{"compound": "rhombohedral SnPbSTe", "space_group": "R3m", "system": "neutral S vacancy defect, 28-atom supercell", "method": "r2SCAN+rVV10", "calculated gap between filled and empty levels [eV]": 0.216}